Computed values

According to r2SCAN meta-GGA, CaZnTa₂N₂O₄ (I-42m) (remark: doubtful: the cell and its end members may not have kept one structure) has an energy of mixing from CaTaNO2 and ZnTaNO2 in the I4/mcm structure of -3.399 meV/atom.